First-principles data

With r2SCAN+rVV10, we obtain for Pm-3m SrHg(100) on P63mc ZnS(10-10) [4H polytype] (remark: this method failed a lab check: work of separation) an ideal work of separation (W_sep) of 1.36 J/m2.